Simulation summary

4H-silicon carbide [#186], (B<sub>C</sub>–Mg<sub>Si</sub>) defect complex, 4H polytype, charge 0, spin 1/2, on the hexagonal site of Si and the quasi-cubic site of C, about C1 symmetry, nucleus: Mg with 3 C at 2.05 to 2.15 Å and 1 B at 2.29 Å, part of the defect, 2.15 Å from the atom with the most spin by HSE06 (remark: this charge is never the stable one; the isotropic part lacks core polarization) -> principal ²⁵Mg hyperfine value (smallest in size) 5.94 MHz, principal ²⁵Mg hyperfine value (middle in size) 15.2 MHz, principal ²⁵Mg hyperfine value (largest in size) 16.4 MHz
a-Si<sub>2</sub>N<sub>2</sub>O (1.7 NH<sub>2</sub> nm⁻², 3.4 OH nm⁻², 3.4 NH nm⁻²), etch step (*N)(*O)2Si(NH2) + HF(g) + NH3(g) → (*N)(*O)SiF(NH2) + *OH + NH3(g) (HF breaking the Si-O back bond, with NH3 as the proton's relay), at the Si that starts bonded to O at 1.63, O at 1.64, N at 1.71 and N at 1.72 Å, whose 1.63 Å bond breaks, 1.18 nm² cell by RPBE//r2SCAN+rVV10 (remark: not checked against measurements; a better way to the gas may need less; its edge-sharing tetrahedra may be unusually reactive; one patch of a glass that a learned potential made; one site of one small amorphous model; the surface is metastable, as it has a lower form) -> desorption energy of the gaseous product 0.40 eV
hydroxylated monoclinic HfO2(-111), with 2.3 terminal OH and 2.3 bridging OH per nm², surface Hf atom (bonded to 6 O, and to O of the adsorbate; 1.9 Å below the adsorbate-free surface's top heavy atom; one of 4 alike) beside intact adsorbed Cr(CO)6, coverage 0.76 per nm² by r2SCAN on r2SCAN+rVV10 geometries (remark: a bond of the surface opens) -> Bader charge of Hf (ground state) 2.65 e, range of the initial-state Hf 4f7/2 shifts over the like atoms (highest less lowest) 0.23 eV
TiBr<sub>4</sub>/purge/SiH<sub>2</sub>I<sub>2</sub>/purge sequence for thermal ALD of TiSi<sub>2</sub> on Si-terminated C49-TiSi<sub>2</sub>(021) (cell with a < c < b), doses: 10 Pa for 2 s then 100 Pa for 10 s, with 5 s purges by a mean-field microkinetic model on optB88-vdW//rev-vdW-DF2 (worse than guessing on published processes) (remark: this model missed its lab check; some by-products' volatility is assumed; no growth of TiSi2; that may be false, as this functional puts deposition too far uphill) -> net Si growth per cycle (100 °C) 0.00 atoms/nm², net Ti growth per cycle (100 °C) 0.00 atoms/nm², net Si growth per cycle (200 °C) 0.00 atoms/nm², net Ti growth per cycle (200 °C) 0.00 atoms/nm², net Si growth per cycle (300 °C) 0.00 atoms/nm², net Ti growth per cycle (300 °C) 0.00 atoms/nm²
BAs (F-43m) with Cd on 6.25% of the B sites (2.3×10²¹ cm⁻³), periodic array of neutral dopants, at the undoped r2SCAN lattice, no spin-orbit coupling by HSE06 on r2SCAN geometries (remark: not checked against measurements; its carriers are neither clearly free nor bound) -> shift of the conduction band edge on doping (aligned at the host's cores) 0.160 eV, spectral weight kept by the conduction band edge 90 %, share of the conduction band edge on Cd 4.4 %
GaN (gallium nitride), (Al<sub>Ga</sub>–Mn<sub>Ga</sub>) defect complex, charge +1, spin 3/2, about C1 symmetry, nucleus: Ga with 4 N at 1.93 to 2.00 Å, 3.19 Å from the atom with the most spin by HSE06 (remark: the isotropic part lacks core polarization) -> principal ⁶⁹Ga hyperfine value (smallest in size) 21.7 MHz, principal ⁶⁹Ga hyperfine value (middle in size) 22.0 MHz, principal ⁶⁹Ga hyperfine value (largest in size) 26.2 MHz
bare Ta(110) surface, ordered monolayer of the thiol C11H22S (R-SH → RS* + ½ H2, R = undec-10-enyl) by BEEF-vdW on rev-vdW-DF2 geometries (remark: this kind of calculation missed its lab check) -> packing density with the lowest energy per molecule (out of 3.72, 4.35 and 5.21) 3.72 molecules/nm²
reaction CoCp2* → Co(Cp)* + (Cp)* on Co/Si-terminated CoSi(100) precovered with 10.2 H per nm², 1.56 nm² cell by RPBE//rev-vdW-DF2 (remark: a lower path may have been missed; DFT didn't follow the whole path) -> energy of the transition state relative to the gas-phase reactant 1.38 eV
cyclic fragment cyclo[CH<sub>2</sub>CHCHCH<sub>2</sub>CHCHCHCH] adsorbed at the Al/Cu-terminated (101) facet of θ-CuAl<sub>2</sub> by detailed balance with unit sticking on optB88-vdW//rev-vdW-DF2 (remark: the same calculation in rev-vdW-DF2 missed its lab check on binding energies; the surface itself rearranges) -> log10 of the desorption rate constant in s⁻¹ (200 °C) 7.8, log10 of the desorption rate constant in s⁻¹ (300 °C) 9.7, log10 of the desorption rate constant in s⁻¹ (400 °C) 11.0
the reactant complex of the gas-phase protolysis GaF3 + CH3SH → Ga(CH3S)F2 + HF, singlet by PW6B95-D3(BJ)//ωB97X-D3(BJ) (remark: not checked against measurements) -> enthalpy at 298 K relative to the separated reactants -105.9 kJ/mol
reaction Ir(hfac)(CO)2* + H* → Ir(CO)2* + Hhfac* on Ir(211), Hhfac: hexafluoroacetylacetone (enol), hfac: hexafluoroacetylacetonate by r2SCAN+rVV10//rev-vdW-DF2 (remark: the same calculation in rev-vdW-DF2 missed its lab check; the path may rise further; only an estimate, as no saddle converged) -> activation barrier from the separately adsorbed reactants 1.40 eV
monoclinic ZrO<sub>2</sub>(-111) hydroxylated to 4.5 bridged OH groups/nm², N atom (in C4H13N2Si; bonded to 2 C and Si) of the adsorbed product of the step O-H* + SiH(NMe2)3 → O-SiH(NMe2)2* + HNMe2, coverage 0.75 per nm² by HSE06 ΔSCF on r2SCAN+rVV10 geometries (remark: its lab check passed, but had no case like this; the product may have lower forms) -> core-level N 1s binding energy (from the vacuum level of the adsorbate-free surface, calibrated to one measured line) 403.61 eV
Cl adsorbed on clean Au(100), coverage 5.9 nm⁻², reaction HCl(g) → Cl(surface) + 1/2 H2(g), 1.34 nm² cell by r2SCAN+rVV10 (remark: this method missed its lab check) -> mean reaction energy (from zero up to this coverage) -0.53 eV
α-AlF<sub>3</sub>(01-12) + 1 AlF<sub>3</sub>, ligand transfer F* + Al(CH3)3 → CH3* + AlF(CH3)2, which hands CH3 to the added Al atom (originally bonded to 5 F; already with 2 CH3 in place of as many F), 1.92 nm² cell by HSE06-D3(BJ)//r2SCAN+rVV10 (remark: r2SCAN+rVV10 missed its lab check on barriers; a lower path may exist; other bonds change too; the saddle may be that of another motion) -> activation barrier (from the adsorbed state) 1.88 eV, transition-state energy (relative to the separated reactants) -0.02 eV, reverse barrier (from the adsorbed products) 1.05 eV
amorphous In-Ga-Zn oxide (In:Ga:Zn = 1:4:1), O atom (bonded to 1 In and 2 Ga; 3.42 Å from the defect) at interstitial H (charge -1; as a hydroxyl; nearest metals Zn at 2.4 Å, Ga at 2.4 Å, Ga at 2.4 Å, Ga at 2.5 Å and Ga at 2.7 Å) by r2SCAN (remark: such values missed their lab check; a learned potential made the glass; metals trap two of the electrons, and in HSE06 such forms are almost never as stable as charge +1; includes a lasting rearrangement of the glass) -> quadrupole coupling C_Q of ¹⁷O 4.47 MHz, field-gradient asymmetry η 0.32
bare Rh(111) surface, ordered monolayer of the alcohol C8H18O (R-OH → RO* + ½ H2, R = octyl), 4.6 molecules per nm², 2 per cell by BEEF-vdW on rev-vdW-DF2 geometries (remark: this kind of calculation missed its lab check; such changes were mostly too negative) -> change in work function on coating -1.36 eV